Q: What does r2SCAN give for a nanosheet of monoclinic ordered WSSe0.5Te0.5 in Cm, #8 (thickness 1 layer)?
A: The average electron effective mass is 0.42 m_0.

Task: estimate the HSEsol result for A15 Mo3Si in Pm-3n.
Answer: density of states within about 0.4 eV of the Fermi energy 0.383 states/eV per atom